Computed values

At the HISS level, a (110) thin film of EuIn4 (≈9 Å thick, In → Mg substitution at the outermost In sites) shows a magnetization M of 1.44 μ_B/atom.

At the HSE03 level, a (100)-oriented tetragonal USbTe surface (P4/nmm) (film 8.5 angstroms in thickness) shows a magnetization M of 0.95 μ_B/atom.